Simulation summary

Task: estimate the DFT-LDA result for scandium-doped wurtzite GaN (8.33% of cation sites) ((0001) film, in-plane biaxial strain -2%, a single quasi-random Ga44Sc4N48 configuration) (remark: not checked against measurements).
Answer: longitudinal sound speed along c at open circuit 8.13 km/s

Q: What does r2SCAN meta-GGA give for Zr-site In (In_{Zr}) in ZrO2 in P42/nmc (remark: this charge state isn't settled)?
A: The Bader charge of the In atom (defect charge +1) is 2.02 e and the Bader charge of the In atom (defect charge -3) is 1.05 e.

Q: What does r2SCAN ΔSCF on HSE06 geometries give for a Si atom (bonded to 4 O at 1.59 to 1.81 Å; 3.1 Å from the defect's centre; 5.0 Å into the amorphous SiO2 from the interface) at a Si dangling bond (backed by three O) (charge +1; 4.0 Å into the amorphous SiO2 from the interface) in a stack of SiO2/Si(110) stack (remark: atoms' shifts narrowly missed their lab check; one small model of the interface; atoms move off their sites; a final state kept from drawing electrons into an empty level; the frozen core made Si's shifts 12% too large in test molecules)?
A: The core-level Si 2p binding-energy shift (relative to the same atom without the defect) is 1.47 eV.

Task: estimate the r2SCAN meta-GGA result for the Σ61 (11 1 0)[001] symmetric tilt grain boundary in bcc Mo (remark: not checked against measurements; may depend on the cell's size).
Answer: work of separation 5.63 J/m²

Q: What does HSE06 ΔSCF on r2SCAN geometries give for N on O's site next to N on O's site in beta-Ga2O3 in C2/m (charge +2, on the O site with 3 Ga at 1.84 to 1.94 Å, atom: Ga with 3 O at 1.81 to 1.84 Å and 1 N at 1.99 Å, 2.0 Å from the defect) (remark: such values missed their lab check, which had only other elements)?
A: The core-level Ga 2p binding-energy shift (relative to the same site in the perfect crystal) is 0.79 eV and the core-level Ga 2p binding-energy shift (relative to the mean over Ga's sites in the perfect crystal) is 0.83 eV.

Task: estimate the LAK on r2SCAN geometries result for an O atom (bonded to 1 In and 2 Ga; 3.31 Å from the defect) at an O vacancy holding two H (charge +2; as one H on metal and a hydroxyl; the missing O was bonded to 3 Zn; nearest metals Zn at 1.8 Å, Zn at 2.2 Å, Zn at 2.5 Å, Zn at 3.2 Å and In at 3.7 Å) in InGaZnO4 quenched into the amorphous state at 270 K ps⁻¹ (remark: such values missed their lab check; a learned potential made the glass).
Answer: quadrupole coupling C_Q of ¹⁷O 4.05 MHz

Q: What does DD-PBE0 on HSE06 geometries give for O-site C (C_{O}) in alpha-quartz SiO2 in P3221 (charge +1, spin 1/2, about C1 symmetry, nucleus: Si with 4 O at 1.59 to 1.67 Å, 2.84 Å from the atom with the most spin) (remark: this charge is never the stable one)?
A: The net spin on the atom (in its Voronoi cell) is 0.006 electrons.

Q: What does TASK on r2SCAN geometries give for 3C-SiC:P (F-43m, 1.56% of Si sites, [P] = 7.6×10²⁰ cm⁻³) (periodic dopants in charge state q = 0, undoped lattice parameters from r2SCAN, w/o SOC) (remark: not checked against measurements)?
A: The Fermi level above the conduction band edge is 0.444 eV.

Q: What does optB88-vdW//rev-vdW-DF2 give for cyclo-CCCH2CH2CHCHCH2CH adsorbed on Rh(211) (remark: the same calculation in rev-vdW-DF2 missed its lab check)?
A: The formation energy (against CH4(g) and H2(g)) is 6.40 eV.

Q: What does r2SCAN meta-GGA give for an additional C atom in a-TiSi (not ZPE-corrected, mean across cells) (remark: not checked against measurements; a learned potential made the glass)?
A: The solution energy at the most stable site (per atom, from diamond) is -0.77 eV.

Task: estimate the HSE06+rVV10 on r2SCAN+rVV10 geometries result for single K atom on suspended single-layer 1T-ZrS2 with one V_S in the top face (remark: not checked against measurements).
Answer: barrier to pass through the sheet from where it lands (from above) 3.62 eV, barrier to pass through the sheet from where it lands (from below) 3.82 eV and barrier to pass through the sheet from its deepest site 3.86 eV

Task: estimate the r2SCAN+rVV10 result for butanethiol adsorbed on clean (001) surface of C54-type TiSi2 (cell footprint 1.57 nm²) (remark: not checked against measurements; the slab has a lower form).
Answer: molecular adsorption energy (negative if bound) -1.44 eV

Task: estimate the RPBE-D3//r2SCAN+rVV10 result for CF3 on clean Si(100)-p(2×2) with buckled dimers (not dissociated, surface concentration 0.85E14 cm-2) (remark: the same calculation in r2SCAN+rVV10 missed its lab check; at best metastable, as a reacted form is lower in r2SCAN+rVV10).
Answer: adsorption energy (negative if bound) -2.55 eV

Q: What does harmonic transition-state theory on optB88-vdW//rev-vdW-DF2 give for Ta(NH3)F5* dissociation to Ta(NH3)F4* + F* over ε-TaN(10-11) with N termination (remark: the same calculation in rev-vdW-DF2 missed its lab check on barriers)?
A: The log10 of the forward rate constant in s⁻¹ (200 °C) is 10.3, the log10 of the forward rate constant in s⁻¹ (300 °C) is 10.8, the log10 of the forward rate constant in s⁻¹ (400 °C) is 11.1 and the log10 of the backward rate constant in s⁻¹ (300 °C, per site at unit coverages) is 1.3.

Task: estimate the r2SCAN meta-GGA result for a Zn atom (bonded to 4 O; 3.85 Å from the defect) at an O vacancy (charge 0; the missing O was bonded to 1 In and 2 Ga; nearest metals In at 1.6 Å, Ga at 1.7 Å, Ga at 2.1 Å, Ga at 3.5 Å and Ga at 3.7 Å) in amorphous phase of In-Ga-Zn-O with 1:2:1 cation stoichiometry (remark: not checked against measurements; a learned potential made the glass; with the core hole its sign may differ).
Answer: initial-state Zn 1s binding-energy shift (relative to its element's mean in the defect-free film) -0.52 eV and initial-state Zn 1s binding-energy shift (relative to the same atom without the defect) -0.27 eV

Task: estimate the transition-state theory on ωB97M-V//r2SCAN+rVV10 result for the reaction [C6H13S]* + HfCp(NMe2)3 → NMe2* + [C6H13S]Hf(C5H5)(NMe2)2 (HfCp(NMe2)3 = (cyclopentadienyl)tris(dimethylamido)hafnium) at a full inhibitor layer of hexanethiol (bound by HexSH + OH* → C6H13S* + H2O; 4.2 per nm²), less one molecule per cell, on amorphous HfO2 with 6.7 OH per nm² (1.19 nm² cell, gas at 10 Pa) (remark: not checked against measurements; from a constrained structure, not a true saddle; one patch of a glass that a learned potential made; with estimated vibrations).
Answer: Arrhenius activation energy of the reaction from the adsorbed state (250 °C) 1.35 eV, log10 of the rate constant of the reaction from the adsorbed state in s⁻¹ (250 °C) -4.9, log10 of the reverse rate constant in s⁻¹ (250 °C) 0.1 and log10 of the reaction probability per collision (250 °C) -14.7

Task: estimate the rev-vdW-DF2 on r2SCAN+rVV10 geometries result for the reaction Si-H + H2 → Si-H + H2 of one molecule with one Si-H bond in amorphous SiCN:H with a hydrogen content of 39 at.% (simulation cell Si36N22C28H54) (one typical bond, r(Si–H) = 1.48 Å, CN(attacked Si) = 1 H + 1 N + 2 C, CN(leaving H) = 1 Si) (remark: barely checked against measurements; the glass is a bond-switching model; other bonds change too; probably about 0.2 eV too low, to judge by coupled cluster on molecules).
Answer: transition-state energy (relative to the free gas and the empty glass) 2.51 eV and activation barrier (from the molecule's lowest state beside the bond) 2.67 eV

Q: What does ωB97M-V/SMD//B3LYP-D4 give for the aqueous oxidation of the Si-H bond of SiF3-H by HO2⁻ (3 further explicit waters, etchant at 1 mol/L, multistep oxidation) (remark: this method missed its lab check; probably too high, as this functional overestimates saddles with a long O-O bond)?
A: The Gibbs energy of the second transition state relative to the separated reactants (H-O forms, Si-H breaks and O-O breaks, 25 °C) is 14.8 kJ/mol.

Q: What does RPBE//PBE0-D3(BJ) give for the gas-phase reaction PtO → Pt + O (remark: not checked against measurements; spin-orbit coupling is treated only roughly; a ground state's spin is unsure)?
A: The reaction enthalpy at 298 K is 407.3 kJ/mol.

Task: estimate the r2SCAN+rVV10//rev-vdW-DF2 result for the reaction Ru(EtCp)(dmpd)* + O* → Ru(CH3C(CH2)CC(CH2)CH3)(EtCp)* + OH* on Ru(10-11) (dmpd: 2,4-dimethylpentadienyl) (remark: this method puts whole depositions too far uphill).
Answer: reaction energy (each species adsorbed separately) -2.69 eV

Task: estimate the HSE06 (relaxed in HSE06) result for interstitial O in amorphous Ga-Zn oxide (Ga:Zn = 2:1) (at a site where it rests at charge 0 as a peroxide ion, with O bonded to Ga at 1.89 Å, Zn at 2.10 Å, and O bonded to Ga at 1.95 Å, Zn at 2.16 Å, Zn at 2.22 Å, Fermi level at the conduction band minimum, against ½O2) (remark: a learned potential made the glass; not checked against measurements, and a related check on crystals missed; one site in one model; includes a lasting rearrangement of the glass).
Answer: formation energy (charge 0) 1.02 eV and formation energy (charge -2) -2.42 eV

Q: What does r2SCAN+rVV10//rev-vdW-DF2 give for the reaction Al(CH3)2(Cp)* → Al(CH3)(Cp)* + CH3* on Al-terminated Al3Ti(110) (remark: the same calculation in rev-vdW-DF2 missed its lab check; no saddle was found on the path; a reactant or product has no intact minimum)?
A: The energy of the proposed path's top relative to the gas-phase reactant is -1.33 eV.

Task: estimate the ωB97M-V//ωB97X-D3(BJ) result for the gas-phase dissociation WO2(NMe2)⁺ → WO(NMe2) + O⁺ (remark: not checked against measurements).
Answer: dissociation energy at 0 K 12.99 eV

Q: What does HSE06-D3(BJ)//r2SCAN+rVV10 give for the reaction Br* + H* → HBr(g) (recombinative desorption) at the two atoms of one dimer (Ge-Br and Ge-H) on otherwise hydrogen-covered germanium (001)-(2×1) surface (cell cross-section 2.56 nm² parallel to the surface) (remark: r2SCAN+rVV10 missed its lab check on barriers; the saddle may be that of another motion)?
A: The activation barrier is 1.94 eV, the reverse barrier (from the adsorbed products) is 0.03 eV and the overall barrier (largest rise from any state to a later one, desorption included) is 2.31 eV.

Q: What does r2SCAN+rVV10 on rescaled rev-vdW-DF2 geometries give for a layer of atomic F on the Ir(111) surface (fluorine coverage 10.3 nm⁻²) (remark: the same calculation in rev-vdW-DF2 missed its lab check on pure metals)?
A: The mean adsorption energy per F atom (F taken from gaseous HF minus ½ H2, negative if exothermic) is 0.22 eV.

Task: estimate the r2SCAN+rVV10 result for a 2-atom Ag cluster on a free monolayer of MoS2, with one top S in 16 missing (lowest flat-lying form) (remark: the flat form isn't level).
Answer: shortest Ag-Ag distance within the cluster 2.68 Å, shortest distance to a surface S atom 2.69 Å, net Bader charge on the cluster 0.25 e, net Hirshfeld spin moment on the cluster 0.7 μB and adhesion energy against the free cluster frozen in this shape (positive if bound) 2.22 eV

Task: estimate the r2SCAN meta-GGA result for an O atom (neighbours Ga at 1.84 Å (which has 4 O), Ga at 1.88 Å (3 O), Ga at 2.18 Å (5 O); 2.96 Å from the defect) at an O vacancy (charge +1; the missing O was bonded to 3 Ga; nearest metals Ga at 1.7 Å, Ga at 1.9 Å, Ga at 2.2 Å, Ga at 3.4 Å and Ga at 3.5 Å) in amorphous In-Ga-Zn oxide (In:Ga:Zn = 1:3:2) (remark: a learned potential made the glass; this form is never the stable one in HSE06).
Answer: net s spin on the atom (in its PAW sphere) 0.005 electrons and net p spin on the atom (in its PAW sphere) 0.089 electrons

Task: estimate the r2SCAN+rVV10 result for As(NMe2)3 adsorbed on bare Cu(111) (not dissociated, surface concentration 1.14E14 cm-2).
Answer: shortest bond from adsorbate As to surface Cu 2.34 Å, shortest bond from adsorbate N to surface Cu 2.19 Å, largest change in As-N bond length on adsorption 0.113 Å and largest change in C-N bond length on adsorption 0.026 Å

Q: What does HSEsol give for Sn-site Al (Al_{Sn}) in rutile SnO2 in P42/mnm (lowest-energy structure taken separately for each charge) (remark: the supercell may bias an open shell's anisotropy; not checked against measurements)?
A: The lowest principal value of the elastic dipole (positive if it expands the crystal) (charge +1, Fermi level at the valence band top) is -9.8 eV, the middle principal value of the elastic dipole (positive if it expands the crystal) (charge +1, Fermi level at the valence band top) is -7.4 eV and the highest principal value of the elastic dipole (positive if it expands the crystal) (charge +1, Fermi level at the valence band top) is -6.1 eV.

Task: estimate the rev-vdW-DF2//r2SCAN+rVV10 result for MoCl5 adsorbed on a full inhibitor layer of methanethiol (bound by MeSH → CH3S* + ½ H2; 8.1 per nm²) on bare W(110) (1.48 nm² cell) (remark: not checked against measurements; the adsorbed precursor is ionized, so this holds only at about one per cell).
Answer: molecular adsorption energy (negative if bound) -1.86 eV

Q: What does PBE0-D3(BJ) give for gaseous [Hf(NMe2)4]2?
A: The shortest Hf-N distance (centre to ligand) is 2.050 Å, the longest Hf-N distance (centre to ligand) is 2.407 Å, the intrinsic atomic orbital charge on the central Hf is 1.37 e, the Bader charge on the central Hf is 2.49 e and the distance between the two central atoms is 3.561 Å.

Q: What does r2SCAN+rVV10 give for the band of the Si-C stretch of CH3 bonded to Si (mixed with the skeletal bend at Si bonded to C and three N; rock of CH3 bonded to Si; the lower in wavenumber of 2 such; one mode per cell) at the reacting site after the step N-H* + SiMe2(NMe2)2 → N-SiMe(NMe2)2* + CH4 on (0001) face of beta-Si3N4 carrying 6.0 NH2 sites and 6.0 NH sites per nm² (cell covering 1.5 square nanometres) (remark: the product may have lower forms)?
A: The mean length of the stretching bonds is 1.871 Å, the Cartesian force constant between the bond's two atoms (along the bond) is 14.3 eV/Å² and the share of the named motion in the band is 25 %.